Q: What does r²SCAN+rVV10 give for the reaction Hf-O + CH3OH → Hf-OCH3 + H-O of one molecule with one Hf-O bond in a-HfSiO$_{4}$ (unreacted network without the molecule, at one low-product-energy Hf–O bond of 1.87 Å, attacked Hf with 6 O neighbours, leaving O with 2 Hf neighbours, bond angle 149° to it at the leaving O) (remark: a learned potential made the glass)?
A: The Bader charge on Hf at the site of attack is 2.62 e and the partial charge (Bader) on the leaving O is -1.22 e.